Calculated properties

compound	space group	functional	⟨d⟩ from the Pd site to its 10 NNs [angstrom]
Pd4SiGe3	Pm	DFT (PBE)	2.750
PtPd3GeSi3	Pm	DFT (PBE)	2.710
CoPd3SiGe3	Pm	DFT (PBEsol)	2.680
PtNi2PdGe2Si2	Pm	DFT (PBEsol)	2.661
IrPd3GeSi3	Pm	DFT (PBEsol)	2.670
PtPdGeSi	Pm	DFT (PBEsol)	2.693
Pd8GeSi7	Pm	DFT (PBE)	2.698
IrPdNi2Si4	Pm	DFT (PBEsol)	2.594
Pd2PtNiSi4	Pm	r2SCAN meta-GGA	2.651